Relaxed structures from a DFT study of these cases:
- an O vacancy with added H near the interface of SiO2 on Si0.75Ge0.25(001) strained to Si
- an O vacancy near the interface of SiO2 on Si0.75Ge0.25(001) strained to Si

They can include metastable forms and reference structures, such as a clean host or a free molecule. Learned potentials proposed many of the starting structures, and made any amorphous part.

A periodic cell (Ge20H7O68Si113, charge -1), relaxed in HSE06:
208
Lattice="10.8886 0 0 0 10.8886 0 0.5327 0.1803 30.2467" pbc="T T T"
O 2.833 8.203 0.167
O 8.336 2.722 0.264
Si 4.423 4.139 0.632
Si 1.678 7.107 0.609
Si 3.95 9.327 0.644
Si 1.297 1.294 0.716
Si 7.26 1.577 0.77
Si 7.476 7.395 0.779
Si 9.17 9.123 0.754
Si 9.45 3.791 0.851
Si 2.837 5.429 1.856
Si 2.827 0.04 1.979
Si 8.333 5.536 1.983
Si 0.112 8.209 1.974
Si 5.598 8.215 1.954
Si 5.689 2.782 2.051
Si 8.303 10.862 2.099
Si 0.058 2.616 2.183
Si 4.219 1.415 3.323
Si 1.517 4.08 3.319
Si 4.219 6.789 3.27
Si 7.006 4.159 3.402
Si 9.712 6.818 3.383
Si 1.48 9.557 3.354
Si 6.867 9.563 3.413
Si 9.621 1.29 3.525
Si 2.886 2.77 4.713
Si 2.882 8.18 4.662
Si 8.308 8.199 4.714
Ge 5.516 0.036 4.79
Si 8.318 2.766 4.783
Ge 0.154 5.419 4.763
Ge 5.543 5.455 4.751
Ge 0.131 10.829 4.846
Ge 1.546 6.843 6.138
Ge 6.955 6.851 6.15
Si 4.163 9.511 6.144
Ge 1.529 1.406 6.154
Ge 6.937 1.422 6.182
Si 4.197 4.087 6.163
Si 9.671 4.068 6.181
Si 9.616 9.486 6.198
Si 8.313 5.438 7.524
Si 2.877 5.453 7.548
Si 5.549 8.204 7.53
Si 11.01 8.163 7.537
Si 2.853 10.882 7.536
Si 11.02 2.735 7.559
Si 5.552 2.769 7.556
Si 8.298 10.894 7.551
Si 4.189 1.39 8.875
Si 9.643 1.381 8.919
Si 1.518 4.076 8.896
Si 6.955 4.096 8.901
Si 4.21 6.841 8.913
Si 9.657 6.798 8.885
Si 1.484 9.523 8.891
Si 6.92 9.543 8.897
Si 8.295 8.168 10.219
Si 2.885 2.748 10.273
Si 8.302 2.755 10.292
Ge 5.577 5.45 10.296
Ge 11.006 5.408 10.277
Si 2.855 8.21 10.279
Ge 5.527 10.915 10.275
Ge 11 10.87 10.299
Si 9.596 9.478 11.642
Ge 1.535 1.383 11.688
Ge 6.892 1.427 11.708
Si 4.221 4.074 11.696
Si 9.65 4.07 11.709
Ge 1.524 6.793 11.678
Ge 6.975 6.848 11.708
Si 4.165 9.574 11.693
Si 10.934 8.106 12.999
Si 5.544 8.239 13.016
Si 8.227 10.827 12.986
Si 11.042 2.738 13.054
Si 2.92 5.437 13.076
Si 8.319 5.43 13.102
Si 2.869 10.922 13.144
Si 5.53 2.785 13.166
Si 9.609 1.297 14.245
Si 1.424 9.434 14.296
Si 1.586 4.047 14.415
Si 4.294 6.858 14.396
Si 6.869 9.549 14.435
Si 6.946 4.15 14.51
Si 9.636 6.804 14.486
Si 4.158 1.465 14.584
Si 10.879 10.728 15.567
Si 8.349 2.659 15.672
Si 2.812 8.153 15.67
Ge 11.098 5.414 15.781
Si 8.236 8.202 15.789
Ge 5.649 5.601 15.929
Ge 5.566 10.954 15.913
Si 3.098 3.079 15.989
O 1.046 0.813 16.343
Si 10.065 3.614 16.924
Si 1.819 6.578 17.094
Si 3.954 9.607 17.075
Si 9.386 9.744 17.061
Si 7.3 1.196 17.166
Si 0.787 1.997 17.408
O 2.263 2.64 17.399
Ge 6.901 7.126 17.448
Si 4.239 4.491 17.468
O 8.369 10.918 17.603
O 2.985 5.634 17.679
H 3.025 10.512 17.802
H 9.645 4.003 18.283
O 1.079 7.287 18.36
O 9.97 9.013 18.413
O 6.895 2.037 18.503
Si 5.345 8.54 18.57
O 0.337 1.264 18.787
Si 10.639 7.724 19.133
O 7.612 4.542 19.19
O 9.599 6.478 19.201
Si 8.015 6.105 19.365
O 5.963 9.823 19.422
Si 6.962 3.144 19.685
O 4.743 7.542 19.742
O 5.476 3.351 20.308
Si 10.91 1.213 20.352
O 11.104 8.166 20.621
O 9.327 1.016 20.667
H 7.792 2.661 20.78
O 4.749 0.865 20.876
Si 5.636 10.413 20.891
O 0.511 2.606 20.985
O 7.728 6.451 20.952
O 0.74 10.788 20.991
Si 4.634 2.417 21.314
O 3.097 2.843 21.292
Si 4.524 7.715 21.332
O 1.557 4.957 21.639
Si 10.986 9.433 21.604
O 7.044 10.766 21.588
O 3.017 7.255 21.695
O 4.812 9.272 21.707
Si 8.6 0.148 21.828
Si 1.662 3.334 21.835
O 9.403 9.64 21.905
O 5.516 6.8 22.218
Si 7.008 6.215 22.379
Si 2.319 6.067 22.53
O 5.256 2.6 22.807
O 6.969 4.641 22.796
O 0.848 9.151 23
O 8.748 0.909 23.241
O 3.472 5.251 23.32
O 1.391 2.891 23.363
O 7.713 7.009 23.605
Si 6.206 3.536 23.712
O 1.351 6.683 23.664
H 1.882 3.305 24.075
Si 0.688 8.061 24.171
O 7.215 2.583 24.536
O 10.04 7.767 24.476
Si 8.094 1.234 24.667
O 5.328 4.321 24.828
Si 3.935 5.122 24.848
Si 8.599 7.263 24.928
O 7.183 10.856 25.156
O 2.754 4.247 25.544
O 4.104 6.572 25.527
O 1.372 8.614 25.508
O 9.317 1.509 25.689
O 8.737 5.868 25.757
O 7.986 8.427 25.887
O 5.465 8.844 25.939
Si 6.896 9.598 26.143
H 2.836 10.601 26.07
O 0.774 2.716 26.386
Si 4.571 7.667 26.624
Si 2.157 9.437 26.65
Si 10.161 2.262 26.832
Si 2.046 3.598 26.841
O 9.375 3.641 27.194
Si 8.989 5.22 27.217
O 3.27 8.399 27.253
O 3.135 2.656 27.565
O 5.324 4.168 27.642
O 6.92 10.212 27.648
O 5.421 6.845 27.742
O 1.633 4.799 27.825
O 1.109 9.962 27.769
O 10.2 6.049 27.929
O 10.341 1.18 28.033
O 5.37 1.468 27.987
O 7.624 5.384 28.058
Si 4.583 2.852 28.247
Si 6.042 5.465 28.322
Si 6.16 0.257 28.73
Si 0.59 5.55 28.798
Si 11.036 10.792 28.772
O 9.945 9.777 29.421
O 1.399 6.744 29.523
H 7.73 7.335 29.593
O 5.121 10.219 29.556
O 7.23 0.963 29.704
O 4.426 3.166 29.827
O 10.916 4.484 29.861
O 5.778 5.391 29.924
O 0.981 0.414 30.048
H 2.403 2.44 30.026

A periodic cell (Ge20H7O68Si113, charge -1), relaxed in HSE06:
208
Lattice="10.8886 0 0 0 10.8886 0 0.5327 0.1803 30.2467" pbc="T T T"
O 2.811 8.184 0.181
O 8.316 2.704 0.275
Si 4.392 4.116 0.648
Si 1.662 7.083 0.625
Si 1.273 1.263 0.723
Si 9.142 9.102 0.742
Si 3.922 9.312 0.661
Si 7.234 1.568 0.791
Si 7.451 7.37 0.775
Si 9.438 3.765 0.86
Si 2.812 5.406 1.872
Si 2.794 0.012 1.998
Si 8.306 5.51 1.98
Si 0.079 8.182 1.972
Si 5.573 8.188 1.953
Si 5.652 2.755 2.066
Si 8.275 10.834 2.097
Si 10.923 2.582 2.192
Si 4.188 1.383 3.337
Si 1.49 4.049 3.325
Si 4.194 6.763 3.275
Si 6.974 4.135 3.405
Si 9.681 6.789 3.384
Si 1.444 9.524 3.361
Si 6.84 9.533 3.413
Si 9.594 1.253 3.526
Si 2.85 2.736 4.72
Si 2.847 8.145 4.663
Si 8.273 8.162 4.716
Si 8.284 2.728 4.776
Ge 0.119 5.384 4.761
Ge 5.505 5.423 4.757
Ge 5.485 10.885 4.792
Ge 0.094 10.789 4.854
Ge 1.512 6.805 6.135
Si 4.128 9.472 6.143
Ge 1.491 1.37 6.155
Ge 6.907 1.382 6.18
Si 4.157 4.049 6.169
Si 9.633 4.028 6.173
Ge 6.914 6.816 6.151
Si 9.578 9.445 6.202
Si 8.263 5.385 7.51
Si 10.968 8.113 7.535
Si 5.508 8.165 7.536
Si 2.815 10.84 7.528
Si 5.515 2.721 7.551
Si 10.977 2.693 7.558
Si 2.831 5.414 7.553
Si 8.258 10.849 7.554
Si 4.163 1.332 8.869
Si 9.599 1.337 8.918
Si 1.466 4.034 8.9
Si 6.911 4.045 8.9
Si 9.604 6.738 8.864
Si 4.171 6.795 8.914
Si 1.445 9.48 8.875
Si 6.882 9.499 8.906
Si 2.864 2.705 10.244
Si 8.251 8.096 10.208
Si 8.24 2.692 10.296
Ge 10.919 5.347 10.273
Ge 5.542 5.402 10.297
Si 2.804 8.166 10.264
Ge 10.958 10.82 10.285
Ge 5.485 10.861 10.294
Ge 1.513 1.343 11.641
Ge 1.443 6.75 11.627
Si 9.545 9.419 11.612
Ge 6.841 1.381 11.745
Si 4.167 4.036 11.686
Si 9.552 4.014 11.726
Ge 6.922 6.808 11.723
Si 4.138 9.489 11.697
Si 10.988 2.662 12.997
Si 2.878 5.453 13.007
Si 10.894 8.071 12.974
Si 8.163 10.716 12.976
Si 5.435 8.099 13.066
Si 2.833 10.869 13.093
Si 5.482 2.778 13.199
Si 8.226 5.379 13.153
Si 9.649 1.125 14.169
Si 1.499 4.056 14.287
Si 1.459 9.349 14.256
Si 4.388 6.539 14.446
Si 6.801 9.436 14.441
Si 4.147 1.367 14.544
Si 9.6 6.758 14.458
Si 6.928 4.047 14.635
Si 8.412 2.502 15.548
Si 2.922 8.039 15.507
Si 10.894 10.582 15.538
Ge 11.074 5.397 15.747
Si 2.944 2.973 15.803
Si 8.169 8.064 15.805
Ge 5.569 10.905 15.932
O 0.98 0.697 16.378
Si 10.038 3.56 16.814
Ge 6.251 4.877 16.853
Si 1.808 6.647 16.98
Si 4.008 9.441 17.017
Si 9.376 9.609 17.019
Si 7.391 1.125 17.125
Si 4.006 4.485 17.18
O 2.204 2.587 17.269
Si 0.725 1.945 17.365
O 2.968 5.684 17.579
O 8.402 10.81 17.564
Ge 7.099 6.999 17.688
H 3.051 10.28 17.795
H 9.54 3.948 18.142
O 1.184 7.383 18.288
H 4.054 3.669 18.408
O 9.961 8.931 18.392
O 7.162 2.006 18.494
Si 5.42 8.459 18.577
O 11.177 1.305 18.784
Si 6.837 3.574 18.852
Si 10.794 7.779 19.159
O 6.007 9.824 19.326
O 9.886 6.462 19.424
O 8.031 4.462 19.579
Si 8.317 6.073 19.6
O 4.79 7.559 19.804
O 5.737 3.45 20.062
Si 10.956 1.413 20.365
O 4.826 0.999 20.637
O 0.441 8.373 20.565
Si 5.704 10.538 20.748
O 9.382 1.344 20.778
O 0.705 2.81 20.825
O 3.314 3.106 21.033
O 0.778 11.006 21.049
Si 4.827 2.568 21.055
O 7.92 6.553 21.114
Si 4.623 7.854 21.383
O 7.097 10.958 21.43
O 1.697 5.123 21.579
O 4.911 9.432 21.649
Si 11.04 9.603 21.558
Si 1.883 3.498 21.672
O 9.429 9.772 21.668
Si 8.639 0.291 21.765
O 3.118 7.445 21.798
O 5.632 6.955 22.267
Si 2.387 6.219 22.54
Si 7.103 6.332 22.485
O 5.414 2.714 22.566
O 7.035 4.767 22.907
O 0.761 9.292 23.012
O 1.685 2.92 23.166
O 8.759 0.824 23.279
O 3.51 5.375 23.342
O 1.347 6.809 23.619
Si 6.241 3.567 23.651
O 7.776 7.139 23.715
H 2.072 3.349 23.932
Si 0.714 8.185 24.174
O 7.207 2.562 24.468
O 10.108 7.859 24.627
Si 8.072 1.215 24.67
O 5.276 4.22 24.782
Si 3.945 5.116 24.858
Si 8.662 7.337 25.041
O 7.15 10.859 25.188
O 1.511 8.752 25.439
O 2.722 4.261 25.508
O 4.165 6.523 25.602
O 9.277 1.517 25.705
O 8.773 5.907 25.81
O 8.031 8.475 26.013
O 5.485 8.818 25.969
Si 6.891 9.61 26.194
H 2.942 10.672 26.244
O 0.754 2.701 26.341
Si 4.593 7.653 26.675
Si 2.216 9.479 26.69
Si 10.151 2.256 26.831
Si 2.015 3.598 26.801
O 9.389 3.644 27.211
Si 8.988 5.218 27.257
O 3.281 8.384 27.282
O 3.109 2.67 27.535
O 5.29 4.186 27.649
O 6.883 10.233 27.689
O 1.583 4.788 27.791
O 5.436 6.861 27.817
O 1.098 9.936 27.773
O 10.349 1.17 28.027
O 5.33 1.481 28.001
O 10.172 6.052 28.004
O 7.609 5.348 28.075
Si 4.543 2.867 28.244
Si 6.033 5.456 28.358
Si 6.111 0.274 28.758
Si 0.582 5.522 28.819
Si 11.022 10.771 28.77
O 9.92 9.762 29.411
O 1.411 6.704 29.533
H 7.7 7.313 29.589
O 5.07 10.233 29.577
O 7.184 0.975 29.725
O 4.369 3.176 29.821
O 10.929 4.442 29.88
H 2.382 2.401 30.027
O 5.779 5.357 29.959
O 0.957 0.381 30.058

A periodic cell (Ge20H7O68Si113, charge -1), relaxed in r2SCAN:
208
Lattice="10.8886 0 0 0 10.8886 0 0.5327 0.1803 30.2467" pbc="T T T"
O 2.825 8.188 0.162
O 8.34 2.699 0.256
Si 4.404 4.117 0.634
Si 1.667 7.092 0.608
Si 3.942 9.314 0.643
Si 1.288 1.28 0.717
Si 7.254 1.561 0.769
Si 9.453 3.772 0.844
Si 7.465 7.376 0.77
Si 9.157 9.104 0.751
Si 2.821 5.408 1.862
Si 2.825 0.03 1.983
Si 8.332 5.518 1.977
Si 0.105 8.196 1.977
Si 5.591 8.198 1.955
Si 5.685 2.768 2.055
Si 8.297 10.845 2.103
Si 0.054 2.6 2.192
Si 4.223 1.396 3.335
Si 1.512 4.06 3.336
Si 4.216 6.766 3.275
Si 7.008 4.141 3.407
Si 9.712 6.797 3.389
Si 1.478 9.542 3.362
Si 6.864 9.542 3.423
Si 9.62 1.268 3.534
Si 2.889 2.749 4.73
Si 2.881 8.16 4.674
Si 8.309 8.177 4.729
Si 8.318 2.746 4.796
Ge 0.151 5.402 4.779
Ge 5.546 5.436 4.762
Ge 5.519 10.903 4.804
Ge 0.132 10.811 4.86
Ge 1.532 1.382 6.172
Ge 6.942 1.398 6.199
Si 9.673 4.047 6.198
Si 4.207 4.064 6.181
Ge 1.55 6.821 6.155
Ge 6.959 6.827 6.166
Si 4.168 9.489 6.16
Si 9.623 9.464 6.215
Si 8.317 5.416 7.546
Si 0.139 2.713 7.581
Si 5.563 2.742 7.581
Si 2.886 5.431 7.567
Si 11.018 8.14 7.561
Si 5.558 8.181 7.551
Si 2.858 10.86 7.557
Si 8.306 10.873 7.573
Si 4.197 1.363 8.905
Si 9.655 1.355 8.947
Si 1.53 4.051 8.921
Si 6.97 4.068 8.933
Si 4.223 6.815 8.939
Si 9.666 6.774 8.912
Si 1.495 9.5 8.92
Si 6.929 9.521 8.923
Si 2.89 2.718 10.309
Si 8.324 2.731 10.333
Ge 5.588 5.42 10.325
Ge 11.023 5.385 10.303
Si 8.308 8.148 10.251
Si 2.87 8.185 10.31
Ge 11.014 10.847 10.332
Ge 5.537 10.89 10.307
Ge 1.547 1.351 11.736
Ge 6.904 1.401 11.737
Si 4.228 4.048 11.729
Ge 1.534 6.772 11.708
Ge 6.995 6.812 11.731
Si 4.182 9.546 11.732
Si 9.611 9.458 11.678
Si 9.695 4.04 11.752
Si 10.957 8.088 13.039
Si 5.568 8.2 13.045
Si 8.246 10.815 13.02
Si 11.072 2.703 13.128
Si 2.928 5.414 13.112
Si 8.358 5.407 13.124
Si 5.547 2.765 13.198
Si 2.88 10.886 13.195
Si 9.593 1.291 14.314
Si 4.288 6.846 14.432
Si 1.431 9.403 14.368
Si 1.627 4.029 14.495
Si 6.983 4.128 14.528
Si 9.68 6.774 14.529
Si 6.903 9.505 14.451
Si 4.2 1.415 14.629
Si 10.895 10.737 15.62
Si 2.812 8.107 15.747
Si 8.314 2.632 15.783
Si 8.297 8.196 15.818
Ge 11.119 5.384 15.866
Ge 5.74 5.655 15.912
Ge 5.602 10.884 15.93
Si 3.133 2.995 16.085
O 1.069 0.884 16.321
Si 10.043 3.61 17.01
Si 3.976 9.576 17.106
Si 9.423 9.736 17.128
Si 1.859 6.512 17.2
Si 7.268 1.122 17.256
H 6.741 3.787 17.252
Si 4.343 4.525 17.402
Si 0.789 2.006 17.458
O 2.294 2.616 17.506
Ge 6.972 7.127 17.486
O 8.37 10.866 17.701
O 3.045 5.551 17.773
H 3.053 10.502 17.823
H 9.614 3.988 18.371
O 10.014 8.946 18.441
O 1.124 7.194 18.483
O 6.705 1.898 18.574
Si 5.391 8.529 18.59
Si 6.27 3.532 18.72
O 11.172 1.207 18.777
O 9.605 6.407 19.242
Si 10.647 7.655 19.199
O 7.513 4.508 19.337
Si 8.009 6.038 19.419
O 6.01 9.819 19.427
O 4.789 7.519 19.753
O 5.459 3.372 20.179
Si 10.835 1.257 20.349
O 9.242 1.154 20.68
O 11.07 8.146 20.686
O 4.67 0.883 20.779
O 0.507 2.655 20.908
Si 5.606 10.469 20.86
O 7.732 6.518 20.974
O 0.636 10.821 21.002
Si 4.641 2.457 21.189
O 3.095 2.898 21.23
Si 4.534 7.738 21.34
O 1.538 5.005 21.584
Si 10.889 9.458 21.608
O 6.965 10.897 21.611
O 3.014 7.294 21.675
O 4.802 9.305 21.679
Si 8.534 0.221 21.809
Si 1.659 3.377 21.772
O 9.29 9.676 21.804
O 5.505 6.821 22.251
Si 7.004 6.233 22.39
Si 2.297 6.104 22.495
O 5.276 2.623 22.688
O 6.988 4.658 22.793
O 0.715 9.214 23.031
O 8.763 0.893 23.259
O 1.366 2.925 23.297
O 3.433 5.268 23.294
O 1.325 6.73 23.622
O 7.702 7.027 23.627
Si 6.194 3.53 23.651
H 1.876 3.31 24.017
Si 0.654 8.086 24.177
O 7.177 2.562 24.502
O 10.031 7.744 24.55
Si 8.068 1.224 24.666
O 5.296 4.292 24.775
Si 3.913 5.11 24.816
Si 8.575 7.248 24.962
O 7.16 10.838 25.15
O 2.734 4.231 25.519
O 4.093 6.551 25.523
O 1.391 8.634 25.491
O 9.272 1.503 25.714
O 8.691 5.84 25.777
O 7.962 8.407 25.928
O 5.437 8.838 25.932
Si 6.872 9.585 26.145
H 2.857 10.602 26.12
O 0.75 2.703 26.371
Si 4.556 7.65 26.619
Si 2.16 9.431 26.662
Si 10.141 2.25 26.842
Si 2.026 3.588 26.819
O 9.364 3.629 27.227
Si 8.965 5.205 27.239
O 3.254 8.372 27.267
O 3.11 2.645 27.557
O 5.294 4.167 27.634
O 5.42 6.843 27.74
O 6.904 10.201 27.652
O 1.616 4.8 27.8
O 1.099 9.942 27.78
O 10.177 6.048 27.944
O 10.338 1.172 28.048
O 5.356 1.46 27.973
O 7.607 5.357 28.096
Si 4.561 2.841 28.236
Si 6.02 5.456 28.327
Si 6.143 0.251 28.725
Si 0.58 5.54 28.79
Si 11.025 10.775 28.779
O 9.924 9.761 29.418
O 1.389 6.736 29.518
H 7.712 7.324 29.582
O 5.098 10.213 29.551
O 7.217 0.953 29.701
O 4.416 3.14 29.824
O 10.925 4.458 29.854
O 5.742 5.385 29.931
H 2.369 2.425 30.008
O 0.966 0.382 30.07

A periodic cell (Ge20H7O68Si113, net moment 1 μB), relaxed in r2SCAN:
208
Lattice="10.8886 0 0 0 10.8886 0 0.5327 0.1803 30.2467" pbc="T T T"
O 2.818 8.194 0.159
O 8.334 2.703 0.255
Si 4.397 4.116 0.636
Si 1.663 7.098 0.604
Si 3.935 9.32 0.637
Si 1.276 1.282 0.715
Si 9.143 9.1 0.742
Si 7.25 1.565 0.768
Si 9.447 3.775 0.845
Si 7.451 7.375 0.759
Si 2.813 5.412 1.856
Si 5.581 8.199 1.946
Si 2.818 0.034 1.975
Si 8.318 5.52 1.968
Si 0.093 8.197 1.967
Si 5.676 2.766 2.051
Si 8.29 10.843 2.096
Si 0.047 2.604 2.191
Si 4.212 1.397 3.326
Si 1.503 4.066 3.328
Si 4.205 6.769 3.266
Si 1.466 9.545 3.348
Si 6.996 4.142 3.398
Si 9.698 6.798 3.377
Si 6.853 9.543 3.413
Si 9.612 1.267 3.524
Si 2.877 2.751 4.717
Si 2.867 8.163 4.657
Si 8.296 8.175 4.715
Si 8.306 2.744 4.781
Ge 0.136 5.404 4.764
Ge 5.531 5.433 4.75
Ge 0.121 10.807 4.848
Ge 5.505 10.902 4.791
Ge 1.531 6.826 6.135
Ge 6.943 6.824 6.149
Si 4.152 9.489 6.142
Ge 1.52 1.382 6.154
Ge 6.927 1.397 6.181
Si 9.659 4.046 6.18
Si 4.191 4.064 6.169
Si 9.608 9.461 6.2
Si 2.861 5.434 7.544
Si 8.299 5.41 7.527
Si 11 8.138 7.546
Si 5.539 8.177 7.527
Si 2.842 10.859 7.537
Si 5.546 2.737 7.565
Si 11.011 2.709 7.557
Si 8.288 10.869 7.551
Si 4.184 1.354 8.888
Si 9.637 1.352 8.918
Si 1.506 4.053 8.895
Si 6.951 4.063 8.913
Si 4.197 6.817 8.911
Si 9.644 6.768 8.891
Si 1.476 9.504 8.899
Si 6.911 9.512 8.897
Si 8.285 8.141 10.227
Si 2.875 2.724 10.27
Si 8.301 2.712 10.305
Ge 5.562 5.422 10.288
Ge 10.988 5.371 10.28
Si 2.847 8.188 10.283
Ge 10.99 10.849 10.308
Ge 5.522 10.87 10.287
Si 9.587 9.455 11.649
Ge 1.529 1.368 11.692
Ge 6.898 1.369 11.715
Si 4.218 4.043 11.691
Si 9.649 4.026 11.726
Ge 1.5 6.774 11.66
Ge 6.956 6.813 11.702
Si 4.166 9.532 11.716
Si 2.904 5.421 13.042
Si 10.925 8.083 12.998
Si 8.224 10.78 13.026
Si 5.538 2.741 13.148
Si 11.043 2.697 13.092
Si 8.289 5.386 13.086
Si 5.547 8.189 13.051
Si 2.864 10.909 13.138
Si 9.602 1.256 14.293
Si 1.422 9.426 14.28
Si 1.581 4.077 14.419
Si 4.249 6.81 14.409
Si 9.598 6.766 14.45
Si 6.94 4.089 14.513
Si 6.866 9.492 14.486
Si 4.195 1.424 14.585
Si 10.894 10.68 15.598
Si 8.345 2.626 15.726
Si 2.805 8.165 15.66
Ge 11.044 5.42 15.765
Si 8.201 8.071 15.828
Si 3.117 3.065 15.947
Ge 5.564 5.483 15.928
Ge 5.568 10.919 15.957
O 1.067 0.789 16.356
Si 10.092 3.603 16.933
Si 1.68 6.682 17.052
Si 3.983 9.544 17.109
Si 9.393 9.629 17.088
Si 7.333 1.114 17.216
Si 0.825 1.99 17.415
O 2.332 2.629 17.384
Ge 6.921 6.94 17.559
O 8.384 10.816 17.565
O 2.783 5.668 17.666
H 6.309 3.914 17.766
Si 4.04 4.62 17.755
H 3.066 10.424 17.89
H 9.706 4.001 18.296
O 1.046 7.411 18.352
O 9.884 8.995 18.515
Si 5.388 8.469 18.606
O 7.09 1.819 18.683
O 0.344 1.269 18.782
Si 6.721 3.359 19.061
Si 10.637 7.75 19.225
O 9.675 6.444 19.306
O 6.013 9.783 19.404
Si 8.129 5.975 19.521
O 7.922 4.355 19.55
O 4.74 7.515 19.783
O 5.67 3.304 20.278
Si 10.913 1.298 20.362
O 9.322 1.201 20.702
O 11.14 8.21 20.688
O 4.727 0.876 20.771
Si 5.661 10.45 20.847
O 0.605 2.69 20.905
O 7.748 6.482 21.026
O 0.716 10.864 21.016
O 3.205 2.976 21.145
Si 4.709 2.43 21.238
Si 4.54 7.748 21.378
O 7.037 10.903 21.54
O 1.598 5.028 21.595
Si 10.967 9.507 21.639
O 3.02 7.345 21.742
O 4.87 9.308 21.699
Si 8.594 0.256 21.812
Si 1.767 3.405 21.759
O 9.369 9.723 21.828
O 5.51 6.804 22.255
Si 6.999 6.216 22.444
Si 2.314 6.13 22.539
O 5.282 2.591 22.75
O 6.974 4.638 22.828
O 0.783 9.234 23.058
O 8.751 0.939 23.26
O 1.545 2.885 23.268
O 3.456 5.293 23.325
O 1.311 6.729 23.646
Si 6.194 3.519 23.715
O 7.679 7.025 23.667
H 1.988 3.305 24.013
Si 0.657 8.098 24.199
O 10.012 7.786 24.508
O 7.178 2.56 24.563
Si 8.075 1.22 24.69
O 5.29 4.292 24.816
Si 3.912 5.121 24.855
Si 8.585 7.259 24.983
O 7.176 10.821 25.142
O 2.722 4.236 25.523
O 1.368 8.611 25.537
O 4.089 6.559 25.557
O 9.286 1.487 25.727
O 8.729 5.846 25.778
O 5.447 8.836 25.939
O 7.975 8.406 25.959
H 2.837 10.599 26.098
Si 6.88 9.584 26.158
O 0.747 2.699 26.37
Si 4.561 7.664 26.646
Si 2.156 9.438 26.679
Si 2.019 3.585 26.826
Si 10.143 2.249 26.856
O 9.364 3.628 27.228
Si 8.97 5.205 27.246
O 3.264 8.396 27.287
O 3.109 2.643 27.551
O 5.281 4.18 27.641
O 6.907 10.215 27.654
O 1.611 4.796 27.805
O 5.423 6.857 27.765
O 1.107 9.961 27.799
O 5.357 1.472 27.974
O 10.174 6.049 27.957
O 10.338 1.181 28.069
O 7.603 5.359 28.083
Si 4.555 2.848 28.239
Si 6.019 5.461 28.337
Si 6.138 0.26 28.727
Si 0.58 5.54 28.797
Si 11.016 10.777 28.794
O 9.911 9.754 29.41
O 1.391 6.74 29.514
O 5.092 10.22 29.546
H 7.699 7.326 29.57
O 7.213 0.958 29.703
O 4.4 3.144 29.826
O 10.928 4.46 29.863
O 5.751 5.379 29.941
H 2.345 2.413 29.984
O 0.936 0.372 30.103
